a Ga vacancy near the SiO2 interface on both polar faces of Al0.25Ga0.75N (0.8 Å into the Al0.25Ga0.75N from interface 1, the metal face, (0001), of Al0.25Ga0.75N against SiO2, at a site bonded to 3 N + 1 O) was studied in TASK (remark: one site in one model; one charge is only metastable; the defect moves or rebonds away from this site; includes a wider rearrangement of the stack; not converged with the cell's size; the same calculation in HSE06 missed its lab check), where its transition level above valence band of Al0.25Ga0.75N (+4/+3) equals -0.96 eV.
Within RPBE//rev-vdW-DF2, I loss from adsorbed CH3CH2I to give C2H5* and I* on Ir(111) after preadsorption of 1.9 C5H5 per nm² (1.61 nm² surface supercell) (remark: the layer has a lower arrangement that the search missed; the clean surface's cell may differ in width; further bonds break past the saddle) is found to have an energy of the transition state less that on the clean surface, both relative to the gas of 0.51 eV.
Within HSE06 hybrid DFT, the H(i)-Ti(Hf) complex in ordered Hf0.5Zr0.5O2 in Pc (polar orthorhombic phase, Hf and Zr in alternate (001) planes, charge -3, spin 1, about C1 symmetry, nucleus: O with 1 Hf at 2.00 Å, 1 Zr at 2.08 Å and 1 Ti at 2.22 Å, 2.22 Å from the atom with the most spin) is found to have an isotropic ¹⁷O hyperfine coupling a of 1.51 MHz, an axial ¹⁷O hyperfine coupling b (A∥ = a + 2b) of -0.65 MHz, a quadrupole coupling eQVzz/h of ¹⁷O of 1.21 MHz, a field-gradient asymmetry η of 0.67, a net spin on the atom (in its Voronoi cell) of 0.034 electrons and a net p spin on the atom (in its PAW sphere) of 0.001 electrons.
Within r2SCAN on r2SCAN+rVV10 geometries, the reaction Sn-O + H2O → Sn-OH + H-O of one molecule with one Sn-O bond in a-ZnSnO3 (bond length 2.29 Å, site chosen for a low product, attacked atom Sn (6 O), leaving atom O (2 Zn, 2 Sn, at 97°, 102° and 133° to the bond)) (remark: barely checked against measurements; a learned potential made the glass; other bonds change too; probably about 0.2 eV too low, to judge by coupled cluster on molecules; the search is unsure in glasses with a metal; the attacked bond doesn't fully break) is found to have a transition-state energy (relative to the free gas and the empty glass) of 1.32 eV and an activation barrier (from the molecule's lowest state beside the bond) of 1.60 eV.
rutile TiO2 with 1 Bi for Ti and 1 F for O in 16 formula units (lowest arrangement found, stress-free, space group Fmm2, the ideal rutile cell's axes a ≤ b) was studied in DFT-LDA (remark: the same calculation in PBEsol on the r2SCAN+rVV10 structure missed its lab check; the rutile cell can't hold a distortion that may lower it), where its optical permittivity along a equals 7.10, its optical permittivity along b equals 7.10 and its optical permittivity along c equals 8.51.
Within r2SCAN meta-GGA, an O atom (bonded to 2 In and 2 Ga; 2.86 Å from the defect) at interstitial H (charge -1; as H on metal; nearest metals In at 1.8 Å, In at 2.1 Å, Ga at 2.7 Å, In at 3.2 Å and Ga at 3.4 Å) in amorphous In-Ga oxide (In:Ga = 1:1) (remark: not checked against measurements; a learned potential made the glass; usually not the lowest form at this charge; includes a lasting rearrangement of the glass; without the cell's charged background, about 0.2 eV higher per unit of positive charge; with the core hole its sign may differ) is found to have an initial-state O 1s binding-energy shift (relative to its element's mean in the defect-free film) of -0.36 eV and an initial-state O 1s binding-energy shift (relative to the same atom without the defect) of 0.03 eV.
Within r2SCAN on HSE06 geometries, Cr(Mg) in magnesium oxide MgO (charge 0, spin 2, about D4h symmetry, nucleus: O with 5 Mg at 2.05 to 2.11 Å and 1 Cr at 2.17 Å, 2.17 Å from the atom with the most spin, mean of 4 alike) is found to have a quadrupole coupling eQVzz/h of ¹⁷O of -0.32 MHz and a net spin on the atom (in its Voronoi cell) of 0.060 electrons.
The reaction SnH4(g) → SnH3* + H* (dissociative adsorption; SnH3 goes to the Sn atom and H to the Ge atom) at the two atoms of one dimer (bare Ge and bare Sn) on clean Ge(001)-2×1 (2.56 nm² cell) was studied in RPBE//r2SCAN+rVV10 (remark: r2SCAN+rVV10 missed its lab check on barriers; one fragment hasn't reached its own site), where its activation barrier (from the adsorbed state) equals 0.18 eV, its transition-state energy (relative to the separated reactants) equals 0.21 eV and its overall barrier (largest rise from any state to a later one) equals 0.21 eV.
Within binary-encounter-Bethe (BEB) theory on G0W0 levels//ωB97X-D3(BJ), gaseous GeHEt (name: ethylhydridogermanium) (remark: not checked against measurements) is found to have an electron-impact ionization rate coefficient (Maxwellian electrons, kT = 2 eV) of 5.4e-16 m³/s, an electron-impact ionization rate coefficient (Maxwellian electrons, kT = 3 eV) of 3.5e-15 m³/s, an electron-impact ionization rate coefficient (Maxwellian electrons, kT = 5 eV) of 1.9e-14 m³/s and an electron-impact ionization rate coefficient (Maxwellian electrons, kT = 10 eV) of 8.8e-14 m³/s.
Within r2SCAN on r2SCAN+rVV10 geometries, an O atom (bonded to H and C; donating an H bond to O) of intact adsorbed HCOOH on aminated monoclinic HfO2(001), with 3.8 bridging NH2 and 3.8 bridging OH per nm² (coverage 0.95 per nm²) (remark: the surface is metastable, as it has a lower form; at best metastable, as a reacted form is lower) is found to have a Bader charge of O (ground state) of -1.23 e, a Bader charge of O (with the core hole, counting its charge) of -0.72 e and an adsorbate's gain of Bader electrons with the core hole (which overstates the charge transfer) of 0.20.
Within RPBE//r2SCAN+rVV10, the reaction 1/2 H2(g) → H(surface) on H-passivated Si(110) slab, one H per top Si atom, with 9.6 H per square nanometre adsorbed on it (surface unit cell of 1.25 nm²) (remark: r2SCAN+rVV10 missed its lab check on metals; a rebuilt layer, which a real surface needn't reach) is found to have a mean reaction energy (from zero up to this coverage) of 0.07 eV and a mean reaction energy (from 6.4 per nm² up to this coverage) of 0.05 eV.
H–I bond cleavage (HI* → H* + I*) on the Cl-covered (4.8 atoms/nm²) Si termination of tetragonal WSi2(112) (1.24 nm² surface supercell) was studied in r2SCAN+rVV10//rev-vdW-DF2 (remark: the same calculation in rev-vdW-DF2 missed its lab check on clean surfaces' barriers; any barrier to entering the layer is left out), where its energy of the transition state relative to the gas-phase reactant equals 0.19 eV.
the aqueous conversion of [Ni(H2O2)(O2)(H2O)4]⁺ (octahedral, quartet, ligand bound by 1 O and 1 OH, protonated at O and coordinated O) to [Ni(H2O2)(O2)(H2O)3]⁺ (square pyramidal, doublet, ligand bound by 1 O and 1 OH, protonated at O and coordinated O) (balanced by liquid water; ligand, in any protonation state: peroxide) was studied in PBE0-D3(BJ)/SMD//B3LYP-D4 with no outer waters (remark: not checked against measurements; a ligand is largely a radical, so the oxidation state is only formal), where its standard Gibbs energy change at 25 °C equals 49.2 kJ/mol.
a shorted capacitor of wurtzite Al0.67Sc0.33N (0001) on Pt(111) and under W(110) (8 cation planes thick, ordered alloy with zigzag chains of the rarer cation, fcc Pt and bcc W strained to fit the film, abrupt single-domain model, polarized toward the top interface, at the interface that the polarization points away from) was studied in r2SCAN+rVV10 (remark: not checked against measurements; an electrode reconstructed), where its areal density of contacts from the film's N to the electrode's Pt equals 10.9 per nm², its shortest length of contacts from the film's N to the electrode's Pt equals 2.09 Å, its mean length of contacts from the film's N to the electrode's Pt equals 2.13 Å, its areal density of contacts from the film's Sc to the electrode's Pt equals 14.5 per nm², its shortest length of contacts from the film's Sc to the electrode's Pt equals 2.65 Å and its mean length of contacts from the film's Sc to the electrode's Pt equals 3.31 Å.
Within HSE06-D3(BJ)//r2SCAN+rVV10, the etch step (*O)SiCl3 + HCl(g) + H2O(g) → *OH + H2O(g) + SiCl4(g) (HCl breaking the last Si-O back bond, with H2O as the proton's relay; once the site has reacted with 2 HCl) on α-cristobalite SiO2(101) with 4.9 single silanols per nm² (1.63 nm² cell) (remark: r2SCAN+rVV10 missed its lab check on barriers; a higher saddle may lie on the way; a proton is already shared or passed in the adsorbed state; other bonds change too; the saddle covers only a later part of the step; the saddle covers only part of the step) is found to have an activation barrier (from the adsorbed state) of 2.12 eV and an overall barrier (largest rise from any state to a later one, desorption included) of 2.12 eV.
Germanium atoms randomly occupying ruthenium lattice sites in hexagonal Ru in P63/mmc (6.2 defects per 100 lattice sites, static lattice, directionally averaged) was studied in r2SCAN + Kubo-Greenwood on PBEsol geometries, where its residual resistivity equals 50.4 μΩ cm and its residual resistivity per defect concentration equals 8.1 μΩ cm per % of sites.
Within r2SCAN+rVV10 on rescaled r2SCAN geometries, the V_P–N complex in hexagonal molybdenum phosphide MoP in P-6m2 (nitrogen with 6 Mo in its first coordination shell) (remark: not checked against measurements) is found to have a binding energy of interstitial N to the vacancy (positive if they attract, without zero-point energy) of 3.71 eV and a binding energy of interstitial N to the vacancy (positive if they attract, with zero-point energy from r2SCAN) of 3.79 eV.
the reaction CoCp(CO)2(g) + 12 H2O(g) → Co(s) + 7 CO2(g) + 29/2 H2(g) was studied in optB88-vdW//rev-vdW-DF2 (remark: this method missed its lab check, putting depositions too far uphill), where its electronic reaction energy equals 3.54 eV, its reaction free energy with each gas at 1 bar (200 °C) equals -3.05 eV, its reaction free energy with each gas at 1 bar (300 °C) equals -3.90 eV and its reaction free energy with each gas at 1 bar (400 °C) equals -4.79 eV.
the reaction ScCp3* → ScCp2* + (Cp)* on Sc/Si-terminated ScSi(010) (axes c < a < b) was studied in harmonic transition-state theory on rev-vdW-DF2 (remark: this method missed its lab check on barriers; an adsorbate's ring lies on the surface, and has nearly left its metal; only an estimate, as no saddle converged), where its log10 of the forward rate constant in s⁻¹ (200 °C) equals 12.6, its log10 of the forward rate constant in s⁻¹ (300 °C) equals 12.7 and its log10 of the forward rate constant in s⁻¹ (400 °C) equals 12.8.
Within r2SCAN+rVV10, an F atom (in F5W; bonded to W, and to 2 La of the surface) of the adsorbed product of the step O-H* + WF6 → O-WF5* + HF on hydroxylated hexagonal La2O3(0001), with 10.0 OH per nm² (coverage 0.83 per nm²) (remark: one of several forms of this termination; the surface is metastable, as it has a lower form; the product may have lower forms) is found to have a bond length F-W of 2.13 Å, a shortest bond length F-La (to the surface) of 2.42 Å, a longest bond length F-La (to the surface) of 2.85 Å and a height above the adsorbate-free surface's top heavy atom of 0.0 Å.
Within DD-RSH-CAM + a hydrogenic model with r2SCAN's band mass, Ir(Pb) in rocksalt PbSe in Fm-3m (remark: spin-orbit coupling matters here, and is left out; less sure for a partly filled d or f shell; this method missed its lab check) is found to have a transition level above valence band (+1/0) of 0.54 eV and a transition level below conduction band (+1/0) of 0.00 eV.
Within r2SCAN meta-GGA, Mo(i) in monoclinic Al7BN8 in Cm (chemically ordered alloy) (remark: the spin is unsure; a lower state may be missing) is found to have a unpaired electrons (charge -2) of 2, a unpaired electrons (charge -3) of 3, a local moment on the Mo atom (charge +5, in its PAW sphere) of 0.77 μB, a local moment on the Mo atom (charge +3, in its PAW sphere) of 0.67 μB, a local moment on the Mo atom (charge +2, in its PAW sphere) of 1.25 μB and a local moment on the Mo atom (charge +1, in its PAW sphere) of 0.63 μB.
Within r2SCAN on HSE06 geometries, the Ga(Si)-Be(Si) complex in 4H-SiC in P63mc (4H polytype, charge 0, spin 1/2, on the hexagonal site of Si and the hexagonal site of Si, about C1 symmetry, nucleus: Si with 4 C at 1.85 to 1.91 Å, 1.87 Å from the atom with the most spin) (remark: not fully relaxed; probably depends on the cell's size; the isotropic part lacks core polarization) is found to have an isotropic ²⁹Si hyperfine coupling a of 14.7 MHz and an axial ²⁹Si hyperfine coupling b (A∥ = a + 2b) of -0.72 MHz.
The 48 Zn atoms in a-In-Zn-O (cation ratio In:Zn = 1:2) (non-defective cell, melt-quench realization 3) was studied in r2SCAN meta-GGA (remark: such values missed their lab check; a learned potential made the glass), where its mean size of the quadrupole coupling C_Q of ⁶⁷Zn (over all) equals 20.1 MHz, its mean size of the quadrupole coupling C_Q of ⁶⁷Zn (over the 39 bonded to 4 O) equals 20.6 MHz and its mean size of the quadrupole coupling C_Q of ⁶⁷Zn (over the 8 bonded to 5 O) equals 18.9 MHz.